Q: What does rev-vdW-DF2 give for an ordered monolayer of the thiol C11H24S (R-SH → RS* + H*, R = undecyl, H* on a surface anion) on uncoated wurtzite-phase ZnO (10$\bar{1}$0) (molecules packed at 2.98 per nm², 1 to a cell) (remark: this kind of calculation missed its lab check; such tilts were far too large)?
A: The tilt of the tails from the surface normal is 59 degrees.

Task: estimate the rev-vdW-DF2 result for an ordered monolayer of the sulfonic acid C8H18O3S (R-SO3H → RSO3* + ½ H2, R = octyl) on bare Au(111) surface (molecules packed at 3.43 per nm², 1 to a cell) (remark: this kind of calculation missed its lab check; such tilts were far too large; without the herringbone reconstruction).
Answer: tilt of the tails from the surface normal 50 degrees

Task: estimate the rev-vdW-DF2 result for an ordered monolayer of the carboxylic acid C7H6O2 (R-COOH → RCOO* + ½ H2, R = phenyl) on bare Ti(0001) surface (molecules packed at 3.37 per nm², 1 to a cell) (remark: this kind of calculation missed its lab check; r2SCAN+rVV10's magnetism here may be an artefact; such tilts were far too large; a carboxylate has bent over, and binds through its carbon too; without spin, though the layer may be magnetic).
Answer: tilt of the tails from the surface normal 25 degrees

Task: estimate the rev-vdW-DF2 result for an ordered monolayer of the thiol C4H10S (R-SH → RS* + ½ H2, R = butyl) on bare Al(111) surface (molecules packed at 4.84 per nm², 1 to a cell) (remark: this kind of calculation missed its lab check; such tilts were far too large).
Answer: tilt of the tails from the surface normal 35 degrees